Cu$_3$Mg$_3$As$_4$O$_{16}$ [P2$_1$/c]
functional: r²SCAN
mean atomic volume: 12.0 Å³ per atom

Sr4Ge5Si2 [P2/m]
functional: r²SCAN
mean atomic volume: 25.3 Å³ per atom